Calculated properties

At the GAM level, KBa2O6Br (R-3) shows an electron effective mass m* of 0.70 mₑ. According to r2SCAN+D3(BJ), C₁₂H₁₂N₂Te₂ (P1̄) (uniaxial strain ∥ [001]: +2.4%) has an electron effective mass m* of 1.10 mₑ. At the r²SCAN level, wurtzite-kesterite Cu₂ZnSiS₄ (-1.5% [100] uniaxial strain, lateral dimensions fixed) shows an electron effective mass m* of 0.25 mₑ. According to r2SCAN+D3(BJ), AuC₆F₅ (Cmcm) has an electron effective mass m* of 0.90 mₑ. At the HLE17 level, HgGa₄As₄S (R3m) shows an electron effective mass m* of 0.03 mₑ. At the GGA-PBEsol level, Na₂ThSb₂ (P3̄m1) shows an electron effective mass m* of 0.50 mₑ. At the r2SCAN+D3(BJ) level, C₂H₇N₃O₂ (P1̄) (under 1 GPa) shows an electron effective mass m* of 3.00 mₑ. According to GGA-PBEsol, Mg3Sn2S3Te2 (R3m) has an electron effective mass m* of 0.27 mₑ. According to vdW-DF3-opt2, Cu₂InGaO₄ (R3̄m) has an electron effective mass m* of 0.49 mₑ. At the HSE level, LiVSe₂ (R3m) shows an electron effective mass m* of 0.66 mₑ. According to r²SCAN, wolframite-type InNbO₄ (remark: doubtful) has an electron effective mass m* of 1.16 mₑ. According to r²SCAN, Ti₂RuNiBi₂ (I4̄2d) has an electron effective mass m* of 0.93 mₑ.